Simulation summary

Compound, Symmetry, Case, Method, Remark, Result
reaction Rh(hfac)(CO)2* + O* → Rh(hfac)(CO)* + CO2* on Rh(211), -, hfac: hexafluoroacetylacetonate, RPBE//rev-vdW-DF2, "the saddle is only one stage's, and another may be higher; DFT didn't follow the whole path", activation barrier with respect to the separately adsorbed reactants 1.76 eV
wet-chemical oxidation of silicon by an aqueous HF/H2O2 mixture as modeled at the Si-Si bond of the Si(SiH3)2(OH)-SiH3 cluster, -, "3 further explicit waters, etchant at 1 mol/L, its parts already together, one-step oxidation", PBE0-D3(BJ)/SMD//B3LYP-D4, this method missed its lab check; the change with temperature is unreliable, log10 of the Eyring rate constant per bond (s⁻¹) at 80 °C and 1 M preassociated etchant -2.2
gaseous MnI(CO)5, -, name: pentacarbonyliodomanganese, ωB97M-V without VV10//ωB97X-D3(BJ), -, μ_tot 3.46 D
single interstitial Na atom in a-TaC, -, "relaxed from the largest voids, mean over sites", r2SCAN, not checked against measurements; a learned potential made the glass; the glass settled further at some sites, solution energy referenced to bulk Na 0.62 eV
MoP, P-6m2, "freestanding (0001) thin film (t = 0.8 nm), 5 atomic layers, both faces Mo-terminated, with 5.5 N atoms/nm² adsorbed in an ordered layer on the top face, 300 K, current along [1-100]", PBEsol on rescaled r2SCAN geometries, not checked against measurements; for the clean film: functionals differ widely on its moments, ballistic conductance normalised by that of the bare film for the same transport direction 0.462
α-cristobalite SiO2(101) with 4.9 single silanols per nm², -, "N atom (in Cl2H2MoNO; bonded to 2 H and Mo; donating an H bond to O) of the adsorbed product of the step O-MoOCl3* + NH3 → O-MoOCl2(NH2)* + HCl (earlier: MoOCl4 binds at O-H and loses Cl as HCl), coverage 0.61 per nm²", HSE06 ΔSCF on r2SCAN+rVV10 geometries, "its lab check passed, but had no case like this; the product may have lower forms; less sure, as electrons probably drifted into a level that the hole pulls down", "E_B(N 1s) (adsorbate-free surface E_vac = 0, calibrated to one experimental line) 404.45 eV"
clean GaAs(110) surface, -, "reaction As2(g) → As2* (adsorption of a growth species), 1.35 nm² cell", ωB97M-V//r2SCAN+rVV10, not checked against measurements, E_ads (negative for exothermic adsorption) -0.84 eV
Ti2N, P4_2/mnm, "Mn diffusion via vacancies, on Ti's site, paired with a vacancy of Ti, rich limits set by the pure elements or spontaneous vacancies, ignoring other compounds", RPBE on r2SCAN geometries, the same calculation in r2SCAN missed its lab check; diffusion in real samples may be far faster, "E_a for diffusion, equilibrium c_v, Ti-rich 5.35 eV; E_a for diffusion, equilibrium c_v, N-rich 3.57 eV"
"monoclinic ZrO2(010) slab contacted on both sides by TiN(001), with a surplus of 5.5 O atoms nm⁻²", -, "added N atom (bonded to 1 N at 1.37 Å, 2 Ti at 1.97 to 1.98 Å and 1 Zr at 2.31 Å; 0.7 Å outside the electrode's outer plane) at interstitial N (0.7 Å outside the electrode's outer plane) in a stack", PBEsol ΔSCF on r2SCAN geometries, atoms' shifts narrowly missed their lab check; one small model of the interface; includes a wider rearrangement of the stack, "BE(N 1s) from the Fermi level after calibration against a single measured line 397.51 eV; ΔE_B(N 1s) relative to the electrode-interior average without the defect 0.12 eV; initial-state term of the N 1s XPS chemical shift, measured from the mean peak position within the electrode of the model without the defect -0.19 eV; final-state (FS) part of the nitrogen 1s photoemission shift from the average line inside the electrode before the defect is introduced 0.31 eV"
MgO, Fm-3m, "interstitial H, charge -1, no free-carrier scattering, 1e20 defects/cm³", HSE06 (partly with r2SCAN force constants) + T-matrix and Boltzmann transport, the same calculation in r2SCAN missed its lab check on dopants that give free carriers; the defect's scattering is probably a little low, relative reduction in κ_ph (300 K) 25 %; defect contribution to the thermal resistivity at room temperature 6.0 m K/kW
Gd-doped antipolar orthorhombic Pbca ZrO2 with 6.25% Gd on the cation sites and 1.56% charge-compensating O vacancies on the O sites, -, "stress-free, one quasi-random Zr30Gd2O63 cell", r2SCAN+rVV10, not checked against measurements, ΔE vs. Pca2_1 -8.2 meV per formula unit
the reaction TiBr4* + Si* → TiBr3* + SiBr* on Si/Ti-terminated C54-TiSi2(131) (axes a < b < c), -, -, r2SCAN+rVV10//rev-vdW-DF2, this method puts whole depositions too far uphill, "reaction energy E_rxn, non-interacting separate adsorbates 0.68 eV"
a shorted capacitor of wurtzite AlN (0001) between Pd(110) electrodes, -, "8 cation planes thick, fcc Pd strained to fit the film, abrupt single-domain model, planes counted from the interface that the polarization points away from", r2SCAN+rVV10, not checked against measurements, mean Bader charge per cation in cation plane 1 2.39 e; mean Bader charge per cation in cation plane 2 2.40 e; mean Bader charge per cation in cation plane 3 2.40 e; mean Bader charge per cation in cation plane 4 2.40 e; mean Bader charge per cation in cation plane 5 2.40 e; mean Bader charge per cation in cation plane 6 2.40 e
gaseous Al(NMe2)2⁻, -, "singlet, anion of: bis(dimethylamido)aluminium", ωB97X-D3(BJ), -, distance from central Al to ligand N 1.888 angstrom; N–Al–N angle 100 °
single-layer GeS with the SnS-type structure, -, "at +4% strain along the zigzag axis with the other axis held, in a form with the polar displacement turned along the zigzag axis, on the polar form's lattice", r2SCAN+rVV10, not checked against measurements, energy measured from that of the polar phase 756.00 meV per 4-atom cell
dissociation step *WO2(C2H4)Cl → *WO2Cl + *C2H4 on the (110) facet of W, -, -, harmonic transition-state theory on rev-vdW-DF2, this method missed its lab check on barriers, "log10(k_f/s⁻¹) at 200 °C 4.0; log10(k_f/s⁻¹) at 300 °C 5.7; log10(k_f/s⁻¹) at 400 °C 6.8; log10 of the reverse rate coefficient in s⁻¹ per surface site at 300 °C, for unit coverages of the reacting species 2.1"